Compound, Symmetry, Case, Theory, Remark, Electron effective mass m* [m_0]
CsICl6, "R-3m, no. 166", -, r2SCAN meta-GGA, doubtful, 0.88
Ca3SO5, "Imm2, no. 44", -, DFT (PBEsol), -, 0.53
HgHI, "P1, no. 1", "free-standing 2D crystal, number of layers: 2", rev-vdW-DF2, -, 0.29
ZrHf2Se5S, "Cm, no. 8", -, rev-vdW-DF2, doubtful, 0.46
Ga2GeS, "I-42d, no. 122", -, r2SCAN meta-GGA, -, 0.08
BaCaCdAsBi, Cmc21, -, r2SCAN meta-GGA, -, 0.12
YCuSnS3, Ama2, -, optB88-vdW, doubtful, 0.64
AgSbS2, Pnma, -, HSE06 hybrid DFT, -, 0.37
ordered BaAs2.5P0.5, "Cm, no. 8", -, r2SCAN meta-GGA, -, 0.38
lithium gallium disulfide, "I-42d, no. 122", -, HSEsol, -, 0.36
Rb2GeClBr3, Immm, -, r2SCAN meta-GGA, -, 0.18
Mg4Pb4Te3SSe4, P1, -, DFT (PBEsol), doubtful, 0.24